Calculated properties

[binary-encounter-Bethe (BEB) theory on G0W0 levels//ωB97X-D3(BJ)] gaseous SiH3(CH2SiMe3), name: (trimethylsilylmethyl)silane (remark: not checked against measurements): electron-impact TICS at 12 eV = 0.449 Å², electron-impact TICS at 15 eV = 2.76 Å², electron-impact TICS at 20 eV = 7.97 Å², electron-impact TICS at 30 eV = 15.0 Å², electron-impact TICS at 50 eV = 20.0 Å², electron-impact TICS at 70 eV = 20.6 Å²
[binary-encounter-Bethe (BEB) theory on G0W0 levels//ωB97X-D3(BJ)] gaseous tBuCOOH, name: pivalic acid (remark: not checked against measurements): electron-impact TICS at 12 eV = 0.105 Å², electron-impact TICS at 15 eV = 1.28 Å², electron-impact TICS at 20 eV = 4.72 Å², electron-impact TICS at 30 eV = 10.1 Å², electron-impact TICS at 50 eV = 15.0 Å², electron-impact TICS at 70 eV = 16.3 Å²
[binary-encounter-Bethe (BEB) theory on G0W0 levels//ωB97X-D3(BJ)] gaseous IrOF, name: fluorooxoiridium (remark: not checked against measurements): electron-impact TICS at 12 eV = 0.279 Å², electron-impact TICS at 15 eV = 1.01 Å², electron-impact TICS at 20 eV = 2.60 Å², electron-impact TICS at 30 eV = 5.02 Å², electron-impact TICS at 50 eV = 7.19 Å², electron-impact TICS at 70 eV = 7.88 Å²